Formula & Symmetry & System & Theory & Remark & Result \\
\hline
gaseous bis(acetylacetonato)nickel (Ni(acac)2) & - & C atom (bonded to O and 2 C; one of 4 alike), isolated, in vacuum & HSE06 ΔSCF on r2SCAN+rVV10 geometries & its lab check passed, but lacked some of these elements & core-level C 1s binding energy (from the vacuum level, calibrated to one measured line) 292.26 eV; core-level C 1s binding-energy shift (relative to C bonded to 4 H in gaseous CH4) 1.42 eV \\
RhAl & Pm-3m & neutral Al vacancy, removed Al referred to the pure element & r2SCAN & not checked against measurements & formation energy 2.0 eV \\
H at an interstitial site in low-density amorphous InGaZnO₄, ρ = 5.24 g cm⁻³ & - & S3 (168-atom structural model) & r2SCAN & a learned potential made the glass; not checked against measurements & mean energy over all O sites, relative to the most stable form found (charge +1) 0.94 eV; standard deviation of the energy over all O sites (charge +1) 0.44 eV \\
Cu & Fm3̄m, #225 & unsupported nanowire of diameter 1.57 nm with its axis along [110], made, 43-atom repeat unit & PBEsol on rescaled r2SCAN geometries & not checked against measurements & excess energy over the bulk crystal (0 K) 0.325 eV/atom; excess energy per nominal surface area (0 K) 1.80 J/m² \\
an isolated pair of neutral In and Re atoms & - & lowest electronic state found, head-on collision, by centre-of-mass energy & scalar-relativistic r2SCAN & not checked against measurements; lacks spin-orbit coupling, which matters here & distance of closest approach (at 1 eV) 2.089 Å; distance of closest approach (at 3 eV) 1.972 Å; distance of closest approach (at 10 eV) 1.771 Å; distance of closest approach (at 30 eV) 1.531 Å; distance of closest approach (at 100 eV) 1.239 Å \\
Al2Ti & Cmmm & with the a axis shorter than b & TASK & not checked against measurements & ballistic conductance per area (across the (001) plane) 0.335 ×10¹⁵ S/m²; ballistic conductance per area (across the (100) plane) 0.470 ×10¹⁵ S/m²; ballistic conductance per area (across the (010) plane) 0.396 ×10¹⁵ S/m²; ballistic conductance per area (across the (110) plane) 0.456 ×10¹⁵ S/m²; ballistic conductance per area (across the (101) plane) 0.422 ×10¹⁵ S/m²; ballistic conductance per area (across the (011) plane) 0.343 ×10¹⁵ S/m² \\
amorphous SiO₂ with free OH at a surface density of 1.4 groups/nm² & - & one impact of a neutral 25 eV Ar atom, incident along the normal, aimed at a point 0.1 Å from the middle of the widest gap between the top atoms, on a line that passes 0.78 Å from O 3.4 Å below the top and 1.48 Å from Si 3.7 Å below the top, slab at 0 K, at the moment of the greatest force on the projectile & RPBE on r2SCAN geometries & not checked against measurements; one trajectory, not a mean; a learned potential made the glass & potential energy (relative to the slab at rest and the projectile far away) 8.69 eV \\
O_i near the a-HfO₂/a-InGaZnO₄ interface & - & 3.9 Å into the amorphous HfO2 from interface 1, bonded to 3 Hf + 1 O at charge +2, bonded to 3 Hf at charge -2, Fermi level at the VBM of amorphous InGaZnO4, against O2 molecules & HSE06 & one site in one model; not checked against measurements & formation energy (charge +1) -1.44 eV \\
gas-phase dissociative electron attachment e⁻ + MoCp(allyl)(CO)2 → MoCp(CO)2 + allyl⁻ & - & - & PBE0-D3(BJ)//ωB97X-D3(BJ) & not checked against measurements & thermochemical threshold energy at 0 K 2.95 eV \\
bare TiN(100) surface & - & (2,4-dimethylpentadienyl)(ethylcyclopentadienyl)ruthenium adsorbed on a full inhibitor layer of trimethoxy(propyl)silane (bound by Si(nPr)(OMe)3 → SiC5H13O2* + CH3O*; 1.7 per nm²), less one molecule per cell,, lateral cell area 1.78 nm², under 10 Pa of gas & transition-state theory on r2SCAN+rVV10 & not checked against measurements; its electronic state is in doubt; with estimated vibrations & log10 of the equilibrium fractional coverage by the intact molecule, ignoring reactions (250 °C) -5.5 \\
CH3C(CH3)O adsorbed on Ni(111) & - & - & detailed balance with unit sticking on r2SCAN+rVV10//rev-vdW-DF2 & the same calculation in rev-vdW-DF2 missed its lab check on binding energies & log10 of the desorption rate constant in s⁻¹ (200 °C) 7.0; log10 of the desorption rate constant in s⁻¹ (300 °C) 9.0; log10 of the desorption rate constant in s⁻¹ (400 °C) 10.3 \\
sinoite (Si₂N₂O) & - & V_{Si}-V_{O} complex, charge 0, spin 1, about C1 symmetry, nucleus: Si with 1 O at 1.63 Å and 3 N at 1.69 to 1.74 Å, 1.69 Å from the atom with the most spin, the higher in isotropic coupling's size of 2 such & r2SCAN on HSE06 geometries & the ground state is unsure & net spin on the atom (in its Voronoi cell) 0.004 electrons \\
the Si vacancy on Rh/Si-terminated MnP-type RhSi(010) & - & ideal cut & r2SCAN & this method missed its lab check on pure metals' adatoms; a lower path may exist & migration barrier (along [100]) 1.34 eV; activation energy of diffusion, formation plus migration (along [100], stoichiometric crystal at 300 °C) 2.12 eV; migration barrier (across [100]) 1.41 eV; activation energy of diffusion, formation plus migration (across [100], stoichiometric crystal at 300 °C) 2.19 eV \\
W adatom on a free-standing 1H-MoS₂ monolayer with a nearest-neighbour S divacancy in the top layer & - & transition-state structure for through-plane migration across the sheet & r2SCAN+rVV10 & - & height above the sheet's mid-plane -2.00 Å; Bader charge of W 1.08 e; Hirshfeld moment of W 0.88 μB; net spin moment 2 μB; shortest W-S distance 2.22 Å; shortest W-Mo distance 2.32 Å \\
Ni-site Cu in amorphous Ni₆₀Nb₄₀ & - & averaged over sites & PBEsol on r2SCAN geometries & not checked against measurements; a learned potential made the glass; only 2 sites gave a value & substitution energy (against bulk Cu and bulk Ni) 0.60 eV \\
amorphous gallium zinc oxide (1:5 Ga:Zn) with one O replaced by N & - & O site with d(O–Ga) = 1.82 Å and d(O–Zn) = 1.94, 2.07, 2.11 Å in the defect-free cell, ε_F at CBM, μ = ½E(N₂) and ½E(O₂) & HSE06 (relaxed in HSE06) & a learned potential made the glass; not checked against measurements, and a related check on crystals missed; one site in one model & formation energy (charge 0) 4.80 eV \\
Ge & - & point defect Co_{Ge}, spin magnetic moments of 1 and 2 μB in charge states 0 and -1, respectively & HISS & may be a broken-symmetry spin state; depends on the cell's size; such values missed their lab check & emission width at 0 K (electron capture at charge 0) 0.06 eV; emission width at 0 K (hole capture at charge -1) 0.05 eV \\
bare W(110) & - & reaction [C4H10O3P]* + Mo(CO)6 → [C4H10O3P]Mo(CO)5* + CO at a full inhibitor layer of butylphosphonic acid (bound by BuPO3H2 → PC4H10O3* + ½ H2; 5.4 per nm²), less one molecule per cell,, 1.48 nm² cell & r2SCAN+rVV10 & not checked against measurements; the reference layer relaxed to a lower form & reaction energy (from the separated reactants to the adsorbed products) 1.43 eV \\
reaction Pt(MeCp)* → Pt(cyclo[C(CH2)CHCHCHCH])* + H* on Si-terminated PtSi(011) (axes b < a < c) & - & - & RPBE//rev-vdW-DF2 & this method puts whole depositions too far uphill & reaction energy (each species adsorbed separately) -0.75 eV \\
β-Si₃N₄(0001) surface with 6.0 NH₂ and 6.0 NH groups per nm² & - & surface N atom (bonded to 2 H and Si, and to C of the adsorbate; donating 2 H bonds to N; 0.1 Å below the adsorbate-free surface's top heavy atom) beside intact adsorbed hexafluoroacetylacetone (enol), adsorbate coverage of 0.67 per nm² & r2SCAN+rVV10 & at best metastable, as a reacted form is lower & shortest bond length N-H 1.03 Å; longest bond length N-H 1.04 Å; bond length N-Si 1.84 Å; bond length N-C (to the adsorbate) 1.55 Å; shortest hydrogen-bond length from H to its acceptor (donated to N) 1.85 Å \\
the aqueous equilibrium [In(HO2)(H2O)5]²⁺ ⇌ [In(HO2)(OH)(H2O)4]⁺ + H⁺ & - & ligand, in any protonation state: peroxide & r2SCAN-D4/SMD//B3LYP-D4 with no outer waters and a literature proton hydration energy & the same calculation in ωB97M-V/SMD missed its lab check; the method's mean absolute error on like measurements is 4.0 log units & pKa at 25 °C 0.6 \\
the reaction Rh(CH2CHCH2)(CO)2* + O* → Rh(CO)2* + CH2CH(CH2)O* on Rh(211) & - & - & rev-vdW-DF2 & this method puts whole depositions too far uphill & reaction energy (each species adsorbed separately) 0.99 eV \\
free-standing graphene with a six-atom hole (one ring) whose 6 rim atoms each carry one F & - & laterally periodic 72-atom layer & r2SCAN+rVV10 & - & work function 4.32 eV \\
bare (110) face of molybdenum & - & MoO2Cl2 adsorbed on a full inhibitor layer of chlorotrimethylsilane (bound by SiMe3Cl → SiC3H9* + Cl*; 2.0 per nm²), less one molecule per cell,, surface cell area 1.54 nm² & optB88-vdW//r2SCAN+rVV10 & not checked against measurements & molecular adsorption energy (negative if bound) -4.89 eV \\
gaseous GeMeBr3⁻ & - & doublet, anion of: tribromo(methyl)germane & ωB97X-D3(BJ) & - & Hirshfeld charge on the Ge atom 0.19 e; Hirshfeld charge on the methyl ligand -0.17 e; least positive Hirshfeld charge on one Br atom -0.37 e; most positive Hirshfeld charge on one Br atom -0.28 e; Hirshfeld spin population on the Ge atom 0.40; Hirshfeld spin population on the methyl ligand 0.06 \\
polar orthorhombic (Pca21) Hf₀.₅Zr₀.₅O₂ with N on 9.38% of the anion sites and compensating vacancies on 4.69% of the O sites & - & 0 GPa, Hf₁₆Zr₁₆O₅₅N₆ quasirandom supercell, single configuration, single domain, 1-axis on the long axis, 3-axis on the polarization vector as defined from cubic fluorite & r2SCAN & not checked against measurements; a more distorted form of the stress-free polar phase is lower & piezoelectric constant d33 -1.0 pm/V; piezoelectric constant d31 -0.7 pm/V; piezoelectric constant d32 -1.7 pm/V; piezoelectric constant d15 -0.2 pm/V; piezoelectric constant d24 8.0 pm/V; piezoelectric constant d33,f of a clamped film (along c) -1.76 pm/V \\
AlMe3 adsorbed on amorphous Al2O3 with 7.2 F per nm² & - & coverage 0.90 per nm², reacted: split into AlC2H6 (on F) and CH3 (on Al), 1 Al-C bond opened & RPBE-D3//r2SCAN+rVV10 & not checked against measurements; one small patch, and a learned potential made the glass; counts from the monomer, though the vapour can be largely dimers; the surface is metastable, as it has a lower form; other products may be lower & reactive adsorption energy from the gas (negative if exothermic) -1.67 eV \\
Al3Ti & I4/mmm & stoichiometric crystal, D022 structure & r2SCAN + transition-state theory with r2SCAN vibrations & this method missed its lab check on diffusion in compounds; uses lower magnetic states in which it wasn't relaxed; a lower path may exist & Arrhenius activation energy at 300 °C of the net-transport (not tracer) diffusivity of Ti (along c) 5.36 eV; log10 of the net-transport (not tracer) diffusivity of Ti in cm²/s at 100 °C (along c) -70.8; log10 of the net-transport (not tracer) diffusivity of Ti in cm²/s at 300 °C (along c) -45.6; log10 of the net-transport (not tracer) diffusivity of Ti in cm²/s at 400 °C (along c) -38.6; prefactor of the net-transport (not tracer) diffusivity of Ti (along c) 30 cm²/s; activation volume of the net-transport (not tracer) diffusivity of Ti (along c) 1.25 atomic volumes \\
CaTiO₃ perovskite (1 Y replacing Ti, 1 H interstitial, 8-f.u. cell) & - & most favorable arrangement found, cell and ions relaxed, space group P1, referred to pseudo-cubic axes a ≤ b ≤ c & PBEsol on r2SCAN+rVV10 geometries & not checked against measurements & mean Born effective charge of H along a 0.82 e; mean Born effective charge of H along b 0.93 e; mean Born effective charge of H along c 0.29 e \\
SiI₂CH₂CHCH₂ dissociation into CH₂CHCH₂ and SiI₂ on the Ni-terminated (100) surface of δ-Ni₂Si (lattice axes b < a < c) & - & - & rev-vdW-DF2 & - & C-Si distance in the transition state (breaking bond) 2.38 Å; magnitude of the transition state's imaginary frequency (rigid slab) 76 cm-1; net Bader charge on the adsorbate in the transition state -0.02 e; zero-point correction to the forward barrier -0.04 eV \\
gaseous HBr & - & name: hydrogen bromide & CCSD(T)//ωB97X-D3(BJ) & not checked against measurements; the ion is at best metastable & adiabatic electron affinity (the anion is in loosely held pieces) -0.24 eV; anion vertical detachment energy (the anion is in loosely held pieces) 2.16 eV \\
N-doped antipolar Pbca ZrO₂ (6.25% of anion sites) with charge-compensating vacancies on 3.12% of the O sites & - & Zr₃₂O₅₈N₄ supercell, cell shape and volume relaxed to zero stress & HSE06 on r2SCAN+rVV10 geometries & not checked against measurements & computed band gap (counting any defect levels) 4.5 eV \\